Computed values

* orthorhombic Mg2GeO4 (space group No. 70): PET-OMat-S (machine-learned potential) elastic Debye temperature 546.4 K
* Ta2NbNi (space group P4/mmm): DFT-PBEsol elastic Debye temperature 268.3 K
* tetragonal Na2RaSiS4 (space group No. 121): DFT-PBEsol elastic Debye temperature 236.7 K
* rhombohedral Cs2Pb2O3 (space group No. 166): DFT (LDA) elastic Debye temperature 174.2 K
* monoclinic Sc2TiGeO7 (space group No. 8): DFT-PBEsol elastic Debye temperature 512.7 K
* K2LiF3 (space group C2/c): DFT-PBEsol elastic Debye temperature 355.9 K
* orthorhombic HfTaNiSi3 (space group No. 38): DFT-PBEsol elastic Debye temperature 389.8 K
* CdPbSSe (space group P-6m2): DFT (LDA) elastic Debye temperature 181.8 K